1. amorphous mixed oxide of indium, gallium and zinc in the atomic proportions 5:1:6, Zn atom (with a share of the trapped electrons; neighbours O at 1.97, 2.01 and 2.16 Å; nearest metal In at 2.71 Å; 1.57 Å from the defect) at an O vacancy (charge 0; the missing O was bonded to 3 In and 1 Zn; nearest metals Zn at 1.6 Å, In at 2.1 Å, In at 2.3 Å, In at 2.8 Å and In at 2.9 Å): r2SCAN ΔSCF (remark: not checked against measurements; a learned potential made the glass) Zn 2p XPS binding energy shift vs. the mean over Zn atoms in the defect-free film 0.33 eV
2. abstraction reaction Ta(CH₃)₃Cl₂ + CH₃ → Ta(CH₂)(CH₃)₂Cl₂ + CH₄ in the gas phase: transition-state theory with Eckart tunneling on ωB97M-V//ωB97X-D3(BJ) (remark: not checked against measurements) log10 of the per-collision reaction probability at 100 °C in the high-pressure limit -8.0, log10 of the per-collision reaction probability at 200 °C in the high-pressure limit -7.2, log10 of the per-collision reaction probability at 300 °C in the high-pressure limit -6.6, log10 of the per-collision reaction probability at 400 °C in the high-pressure limit -6.1
3. 4H-SiC(1-100) with an overlayer of SiO₂, O atom (bonded to 2 Si at 1.63 to 1.65 Å with an angle of 123°; 3.4 Å from the defect's centre; 0.3 Å into the amorphous SiO2 from the interface) at interstitial H (charge 0; spin moment 1 μB; 0.1 Å into the 4H-SiC from the interface) in a stack: HSE06 hybrid DFT (remark: one small model of the interface) net charge on O from ground-state IAO population analysis -0.88 e
4. gaseous Co(OMe), name: methoxocobalt: binary-encounter-Bethe (BEB) theory on G0W0 levels//ωB97X-D3(BJ) (remark: not checked against measurements; a ground state's spin is unsure; spin-contaminated) total electron impact ionisation cross-section at 8 eV 0.0418 Å², total electron impact ionisation cross-section at 10 eV 0.327 Å², total electron impact ionisation cross-section at 12 eV 0.900 Å², total electron impact ionisation cross-section at 15 eV 1.86 Å², total electron impact ionisation cross-section at 20 eV 3.68 Å², total electron impact ionisation cross-section at 30 eV 6.23 Å²
5. gaseous YH2(OH), name: dihydrido(hydroxo)yttrium: G0W0@ωB97X-D3(BJ)//ωB97X-D3(BJ) (remark: not checked against measurements) vertical ionization energy from occupied level 7 (counted from the HOMO, degenerate levels as one) 33.6 eV
6. Rh(111) with 1.0 F per nm² on its terrace, etch step *RhF3 + *F → RhF4(g) (the Rh is an adatom, and takes F from the terrace), 0.99 nm² cell: r2SCAN+rVV10 (remark: not checked against measurements; r2SCAN+rVV10's magnetism here may be an artefact; the initial surface has a lower form) energy of reaction to the adsorbed products, desorption energy not included -0.32 eV, reaction energy to the most stable adsorbed product state found -0.55 eV
7. clean silicon (111) surface with its 2×2 adatom–rest-atom reconstruction, surface Si atom (bonded to 4 Si; 0.1 Å above the adsorbate-free surface's top heavy atom) beside reacted AlMe3 (split into C2H6Al (on Si) and CH3 (on Si)), at a coverage of 0.65/nm²: r2SCAN ΔSCF on r2SCAN+rVV10 geometries (remark: its lab check passed, but had no case like this; the real surface's full reconstruction is left out; other products may be lower) binding energy Eb of the silicon 2p3/2 level with respect to the vacuum level of the surface without adsorbates (calibrated to one measured line) 104.42 eV, Si 2p3/2 chemical shift referenced to the substrate's own Si 2p3/2 line 0.34 eV, initial-state Si 2p3/2 chemical shift referenced to the substrate signal 0.59 eV, ΔBE_final(Si 2p3/2) vs. substrate peak -0.25 eV
8. glassy HfF₄, reaction Hf* + 4 F* + 4 H2(g) → Hf vacancy + HfH4(g) + 4 HF(g) at a top Hf atom (originally bonded to 6 F), 1.39 nm² supercell: r2SCAN+rVV10 (remark: this method missed its lab check on which materials etch; one site of one small amorphous model) overall ΔE per removed atom 12.62 eV